Crystal, Case, Functional, QTAIM charge of the reacting Ti atom at the transition state [e], QTAIM charge of the reacting W atom at the transition state [e], QTAIM charge of the reacting Cl atom at the transition state [e]
bare TiN(100), "reaction WOCl4 → WOCl3* + Cl*, 1.16 nm² cell", r2SCAN+rVV10, 1.81, 1.92, -0.70